{"compound": "Zr4Al3", "space_group": "P6/mmm", "system": "interstitial O next to a vacancy of Zr, vacancy on the 2e Zr site", "method": "RPBE", "remark": "not checked against measurements; a lower pair with a displaced host atom isn't counted", "formation energy relative to that of O's most stable site (extreme Zr-rich limit, where a native defect costs no energy) [eV]": 2.07, "formation energy relative to that of O's most stable site (extreme Al-rich limit, where a native defect costs no energy) [eV]": 0.88, "formation energy relative to that of O's most stable site (chemical potentials midway between their two extremes) [eV]": 1.48}
{"compound": "non-crystalline In-Zn oxide of metal composition In:Zn = 1:2", "system": "O atom (bonded to 1 In and 3 Zn; 2.53 Å from the defect) at interstitial H (charge -1; as H on metal; nearest metals Zn at 1.8 Å, In at 2.0 Å, In at 2.1 Å, Zn at 2.9 Å and Zn at 2.9 Å)", "method": "r²SCAN", "remark": "not checked against measurements; a learned potential made the glass; usually not the lowest form at this charge; includes a lasting rearrangement of the glass; without the cell's charged background, about 0.2 eV higher per unit of positive charge; with the core hole its sign may differ", "initial-state O 1s binding-energy shift (relative to its element's mean in the defect-free film) [eV]": -0.01, "initial-state O 1s binding-energy shift (relative to the same atom without the defect) [eV]": 0.34}
{"compound": "gas-phase proton-transfer reaction SiHCl2F + HF → SiHClF2 + HCl", "method": "PBE0-D3(BJ)//ωB97X-D3(BJ)", "reaction enthalpy at 298 K [kJ/mol]": -46.8}
{"compound": "alpha-quartz GeO2", "space_group": "P3121, trigonal", "system": "Al(Ge) center, charge +1, spin 1, about C2 symmetry, nucleus: Ge with 4 O at 1.71 to 1.86 Å, 1.86 Å from the atom with the most spin, mean of 2 alike", "method": "HSE06", "remark": "the isotropic part lacks core polarization", "principal ⁷³Ge hyperfine value (smallest in size) [MHz]": 5.46, "principal ⁷³Ge hyperfine value (middle in size) [MHz]": 5.74, "principal ⁷³Ge hyperfine value (largest in size) [MHz]": 6.15}
{"compound": "β-Si3N4(0001) with surface densities of 6.0 NH2/nm² and 6.0 NH/nm²", "system": "etch step (*N)2(*NH)Si(NH2) + HF(g) → (*N)(*NH)SiF(NH2) + *NH (HF breaking the Si-N back bond (to *N)), in-plane supercell area: 1.50 nm2", "method": "r2SCAN+rVV10", "remark": "not checked against measurements", "reaction energy (from the separated reactants to the product) [eV]": -0.11, "reaction energy (from the separated reactants to the product, at the best site found) [eV]": -0.41}
{"compound": "amorphous Si2N2O with 1.7 NH2, 3.4 OH and 3.4 NH per nm²", "system": "etch step (*N)(*O)2SiF + H2O(g) → (*O)2SiF(OH) + *NH (H2O breaking the Si-N back bond), at the Si that starts bonded to F at 1.59, O at 1.62, O at 1.62 and N at 1.70 Å, whose 1.70 Å bond breaks, 1.18 nm² cell", "method": "transition-state theory on HSE06-D3(BJ)//r2SCAN+rVV10", "remark": "r2SCAN+rVV10 missed its lab check on barriers; a lower path may exist; its edge-sharing tetrahedra may be unusually reactive; one patch of a glass that a learned potential made; one site of one small amorphous model; the path runs on past a lower adduct; the surface is metastable, as it has a lower form", "log10 of the rate of crossing the barrier in s⁻¹ (from the gas at 1 Torr, per free site, 250 °C)": -6.4, "log10 of the rate of crossing the barrier in s⁻¹ (from the gas at 1 Torr, per free site, 600 °C)": -3.0, "log10 of the rate constant of crossing the barrier in s⁻¹ (from the adsorbed state, 25 °C)": -14.4, "log10 of the rate constant of crossing the barrier in s⁻¹ (from the adsorbed state, 250 °C)": -2.8, "log10 of the rate constant of crossing the barrier in s⁻¹ (from the adsorbed state, 600 °C)": 3.3}
{"compound": "diamond cubic Si", "system": "Ti(Si) center, electrically neutral", "method": "r2SCAN + T-matrix", "remark": "not checked against measurements", "lowest resonant phonon-scattering frequency (sharp or broad, from the scattering phase shifts) [THz]": 2.9}
{"compound": "Al,Y-codoped polar orthorhombic (Pca2_1) HfO2 with Al on 3.12% and Y on 3.12% of the cation sites and compensating vacancies on 1.56% of the O sites", "system": "stress-free, single Hf30AlYO63 special quasirandom structure, collective polarization reversal through the nonpolar tetragonal intermediate", "method": "r2SCAN+rVV10", "remark": "this method missed its lab check; the tetragonal structure is distorted; real films switch at far lower fields", "intrinsic coercive field from the path's steepest slope (forward) [MV/cm]": 18.8, "intrinsic coercive field from the path's steepest slope (backward) [MV/cm]": 14.7}
{"compound": "reaction Co(tmeda)Cl2* → Co(CH3N(CH3)CH2CHN(CH3)CH3)Cl2* + H* on Si-terminated CoSi2(111)", "system": "tmeda: tetramethylethylenediamine", "method": "harmonic transition-state theory on rev-vdW-DF2", "remark": "this method missed its lab check on barriers; a bond is so stretched that an adsorbate may be little more than its pieces; the barrier may be far too high, as the path may not begin at the reactant's lowest pose; only an estimate, as no saddle converged", "log10 of the backward rate constant in s⁻¹ (300 °C, per site at unit coverages)": 4.7}
{"compound": "the reaction 3/7 Mo5Si3(s) + SiH3CH3(g) → 8/7 MoSi2(s) + MoC(s) + 3 H2(g)", "method": "r2SCAN+rVV10//rev-vdW-DF2", "remark": "not checked against measurements", "electronic reaction energy [eV]": 0.06, "reaction free energy with each gas at 1 bar (200 °C) [eV]": -1.12, "reaction free energy with each gas at 1 bar (300 °C) [eV]": -1.30, "reaction free energy with each gas at 1 bar (400 °C) [eV]": -1.48}
{"compound": "reaction Cu(hfac)2(g) + 7 N2O(g) → Cu(s) + 5/2 CF4(g) + 7/2 CO2(g) + 4 CO(g) + 7 N2(g) + 2 HF(g)", "system": "hfac: hexafluoroacetylacetonate", "method": "RPBE//rev-vdW-DF2", "remark": "this method missed its lab check, putting depositions too far uphill", "electronic reaction energy [eV]": -17.57, "reaction free energy with each gas at 1 bar (200 °C) [eV]": -26.42, "reaction free energy with each gas at 1 bar (300 °C) [eV]": -28.09, "reaction free energy with each gas at 1 bar (400 °C) [eV]": -29.77}
{"compound": "amorphous In-Ga-Zn oxide (In:Ga:Zn = 5:1:6)", "system": "O atom (bonded to 2 In and 3 Zn; 3.85 Å from the defect) at interstitial H (charge +1; as a hydroxyl; nearest metals Ga at 2.6 Å, In at 2.7 Å, In at 2.8 Å, In at 2.9 Å and Zn at 3.3 Å)", "method": "r²SCAN", "remark": "such values missed their lab check; a learned potential made the glass", "quadrupole coupling C_Q of ¹⁷O [MHz]": 2.81, "field-gradient asymmetry η": 0.21}
{"compound": "MoN", "space_group": "Pnma, orthorhombic", "system": "interstitial iridium (Ir(i)) diffusion, b < c < a", "method": "r²SCAN", "Bader charge of Ir (in the lowest state) [e]": 0.16, "magnetic moment of Ir (in the lowest state) [μB]": 0, "relaxation volume (in the lowest state) [Å³]": 22.7, "shortest Ir-N distance (in the lowest state) [Å]": 1.91, "shortest Ir-Mo distance (in the lowest state) [Å]": 2.45}
{"compound": "half-cell reaction [WOF2(OH)2]⁻(aq) + H2O + H⁺(aq) + e⁻ ⇌ [WF2(OH)3(H2O)]⁻(aq) in water", "method": "PBE0-D3(BJ)/SMD//B3LYP-D4 with 12 explicit outer waters", "remark": "the method's mean absolute error on like measurements is 0.19 V", "standard reduction potential vs SHE [V]": -1.02}
{"compound": "amorphous oxide with a metal composition of In:Ga:Zn = 1:4:1", "system": "interstitial H (charge -1; with two electrons trapped on metals)", "method": "r²SCAN", "remark": "not checked against measurements; a learned potential made the glass; with the core hole its sign may differ; some sites may ionize in a larger cell; some sites aren't minima in HSE06; most sites include a lasting rearrangement of the glass; most sites are probably less stable than at charge +1", "scatter (1σ) of the initial-state O 1s binding-energy shift (among 34 sites, each averaged over the O other than a hydroxyl's within 4 Å of the defect, relative to the same atoms without it) [eV]": 0.11}
{"compound": "F at the Cu(111)/Ta2N(0001) coincidence interface (trigonal Ta2N, Ta-terminated)", "system": "substitutional at the Cu site under greatest compression, 0.72 nm² per solute, 13:9 supercell matching, rotation 13.9°, in-plane strain in Ta2N of -1.2% and -1.2%", "method": "r²SCAN", "remark": "not checked against measurements; an idealized interface, with no sites tried inside the Ta2N", "segregation energy from a substitutional site in bulk Cu (negative if bound) [eV]": -1.18}
{"compound": "bulk AlF3", "space_group": "R-3c", "system": "etch reaction AlF3(s) + DME(g) → AlF3(DME)(g) (DME = 1,2-dimethoxyethane)", "method": "RPBE//r2SCAN+rVV10", "remark": "only r2SCAN+rVV10 has a lab check's verdict", "overall reaction energy per atom removed [eV]": 0.91}
{"compound": "wurtzite BeO", "space_group": "P63mc", "system": "Ce on Be's site, with the pure elements as reservoirs", "method": "r2SCAN with HSE06 band edges", "remark": "not checked against measurements", "formation energy with Fermi level in mid gap [eV]": 5.65, "most stable charge with Fermi level in mid gap [e]": 1}
{"compound": "amorphous oxide with a metal composition of In:Ga:Zn = 2:3:1", "system": "In atom (bonded to 6 O; to 5 O without the defect; 3.56 Å from the defect) at an O vacancy with one H 2.1 Å away (charge -1; as H on metal; the missing O was bonded to 1 In and 2 Ga; the metals nearest to the vacant site are Ga at 1.6 Å, Ga at 1.6 Å, In at 2.3 Å, Ga at 3.5 Å and Ga at 3.8 Å)", "method": "r²SCAN", "remark": "not checked against measurements; a learned potential made the glass; metals trap two of the electrons, and in HSE06 such forms are almost never as stable as charge +1; without the cell's charged background, about 0.2 eV higher per unit of positive charge; with the core hole its sign may differ", "initial-state In 1s binding-energy shift (relative to its element's mean in the defect-free film) [eV]": -0.16, "initial-state In 1s binding-energy shift (relative to the same atom without the defect) [eV]": -0.15}
{"compound": "non-crystalline In-Zn oxide of metal composition In:Zn = 5:1", "system": "In atom (bonded to 6 O; 3.67 Å from the defect) at an O vacancy (charge +2; the missing O was bonded to 1 In and 2 Zn; nearest metals Zn at 2.0 Å, Zn at 2.1 Å, In at 2.3 Å, Zn at 3.2 Å and In at 3.6 Å)", "method": "LAK on r2SCAN geometries", "remark": "such values missed their lab check, which had only other elements; a learned potential made the glass", "quadrupole coupling C_Q of ¹¹⁵In [MHz]": 212}
{"compound": "monoclinic ZrO2", "space_group": "P21/c, monoclinic", "system": "Cr(Zr) center, charge -2, spin 2, about C1 symmetry, nucleus: Zr with 7 O at 2.05 to 2.32 Å, 3.52 Å from the atom with the most spin", "method": "PBEsol on HSE06 geometries", "remark": "not checked against measurements", "quadrupole coupling eQVzz/h of ⁹¹Zr [MHz]": 22.5}
{"compound": "HfZrO4", "space_group": "Pc", "system": "Si on Hf's site next to Ta on Hf's site, polar orthorhombic phase, Hf and Zr in alternate (001) planes, charge 0, spin 1/2, about C1 symmetry, nucleus: Zr with 7 O at 2.06 to 2.26 Å, 3.35 Å from the atom with the most spin", "method": "PBEsol on HSE06 geometries", "remark": "hardly checked against measurements for such a metal; this charge is never the stable one; the isotropic part lacks core polarization", "axial ⁹¹Zr hyperfine coupling b (A∥ = a + 2b) [MHz]": -1.21}
{"compound": "amorphous In-Ga oxide (In:Ga = 1:2)", "system": "O atom (neighbours Ga at 1.89 Å (which has 5 O), Ga at 1.91 Å (5 O), In at 2.20 Å (6 O)), defect-free, quenched sample 3, 1 eV broadening, energy scale calibrated to ZnO's measured peak", "method": "r2SCAN with a full core hole", "remark": "not checked against measurements; a learned potential made the glass", "peak cross-section of the O K-edge absorption (1st of 4 peaks) [Mb]": 1.28, "peak cross-section of the O K-edge absorption (2nd of 4 peaks) [Mb]": 0.87, "peak cross-section of the O K-edge absorption (3rd of 4 peaks) [Mb]": 0.73, "peak cross-section of the O K-edge absorption (4th of 4 peaks) [Mb]": 0.50}
{"compound": "reaction Si2H6* → 2 SiH3* on Ru/Si-terminated CsCl-type RuSi(110) precovered with 14.4 Si per nm²", "system": "periodic surface cell of 0.97 square nanometres", "method": "RPBE//rev-vdW-DF2", "remark": "the surface itself rearranges; it binds differently on the clean surface", "energy of the transition state less that on the clean surface, both relative to the gas [eV]": 2.37}